| Compound | Space group | System | Method | Energy difference ΔE with respect to the unstrained lattice [meV per atom] | Uniaxial normal stress (compression negative) [GPa] |
|---|---|---|---|---|---|
| MgSnAs2 (magnesium tin arsenide) | R3m | +1.5% axial strain in the [0001] direction | DFT-PBE | 1.227 | 0.918 |